Simulation summary

1. chlorinated m-HfO₂(1̄11) with 2.3 on-top Cl and 6.9 bridge-site Cl per nm², recoil ejection of Cl from the surface, kick along the outward normal to the Cl atom, which has 3 Cl-Hf bonds to the surface and lies 0.47 Å below the highest atom, 1.31 nm² cell at 0 K: r²SCAN molecular dynamics (remark: not checked against measurements; the fragment may still share charge with the slab where its flight was stopped) minimum recoil energy for ejection 5.84 eV, threshold recoil energy normalized to the frozen-atom removal energy 1.16